{"compound": "Ca3Pd2Pt", "space_group": "Cmmm", "method": "DFT-r2SCAN", "resistivity–mean free path product along the worst axis [×10⁻¹⁶ Ω m²]": 26.3}
{"compound": "Zr₂Ga₂Al", "space_group": "P4/mbm, no. 127", "method": "DFT-r2SCAN", "resistivity–mean free path product along the worst axis [×10⁻¹⁶ Ω m²]": 42.7}
{"compound": "La₃CTe₂", "space_group": "C2/c, no. 15", "method": "r2SCAN+rVV10", "resistivity–mean free path product along the worst axis [×10⁻¹⁶ Ω m²]": 41.8}
{"compound": "Mg₂PdGa₆", "space_group": "C2/m, no. 12", "method": "DFT-r2SCAN", "resistivity–mean free path product along the worst axis [×10⁻¹⁶ Ω m²]": 13.6}
{"compound": "Ti10AuSb5", "space_group": "I422", "method": "DFT-r2SCAN", "resistivity–mean free path product along the worst axis [×10⁻¹⁶ Ω m²]": 65.8}
{"compound": "Cm₂Ni₂Cu", "space_group": "Immm, no. 71", "method": "DFT-r2SCAN", "resistivity–mean free path product along the worst axis [×10⁻¹⁶ Ω m²]": 27.9}
{"compound": "Sr₆In₂P", "space_group": "P2₁/c, no. 14", "method": "DFT-r2SCAN", "resistivity–mean free path product along the worst axis [×10⁻¹⁶ Ω m²]": 167, "current spin polarisation P [%]": 31}
{"compound": "CaNbRh", "space_group": "P4/nmm", "method": "r2SCAN+rVV10", "resistivity–mean free path product along the worst axis [×10⁻¹⁶ Ω m²]": 28.4}
{"compound": "TmZn₁₂", "space_group": "I4/mmm, no. 139", "method": "DFT-r2SCAN", "resistivity–mean free path product along the worst axis [×10⁻¹⁶ Ω m²]": 19.9}
{"compound": "Sc₂Nb₂C₃", "space_group": "C2/m, no. 12", "method": "DFT-r2SCAN", "resistivity–mean free path product along the worst axis [×10⁻¹⁶ Ω m²]": 28.9}
{"compound": "Sc₅Pt₆In", "space_group": "Immm, no. 71", "method": "DFT-r2SCAN", "resistivity–mean free path product along the worst axis [×10⁻¹⁶ Ω m²]": 17.0}
{"compound": "MnRuSi", "space_group": "Pnma, no. 62", "method": "DFT-r2SCAN", "resistivity–mean free path product along the worst axis [×10⁻¹⁶ Ω m²]": 42.7}